We ran HSE06 on MgCdInBi (space group Pmmm) and found that its N(E) within ~0.2 eV of E_F is 0.326 states/eV per atom and its avg. Fermi velocity v_F is 10.42 10⁵ m/s.